DFT results

Crystal, Space group, Method, Remark, Result
SmCuS2, No. 14, HSE06, 4f levels left out, theoretical Eg (direct) 2.10 eV
K2Mn2VS4, No. 72, r2SCAN+rVV10, -, magnetization M 0.00 μB/atom
CrSiSe3, No. 148, r2SCAN+rVV10, -, magnetization M 0.00 μB/atom
KPd2Te2, I4/mmm, "the learned potential PET-MAD, at its own relaxed structure and not DFT's", -, volume after relaxation with a machine learning potential 26.32 Å3/atom; MLIP formation energy (MLIP-relaxed structures) -0.613 eV/atom; energy relative to competing phases from a machine-learning potential at its own optimized geometries 74 meV atom⁻¹
MgMn2Co6Ge4, P6/mmm, r2SCAN, -, site magnetic moment (max.) 3.90 μB; net magnetization 0.00 T; energy advantage of parallel spin alignment over the best alternative arrangement -47 meV per magnetic atom
Pd2ThO6, No. 162, r2SCAN+rVV10, -, volume per atom 12.8 Å3/atom
PbFCl-type lead fluoroiodide, -, r2SCAN, -, theoretical E_gap 2.43 eV
LiCaAuSn, No. 216, PBE, -, volume per atom 20.9 Å3/atom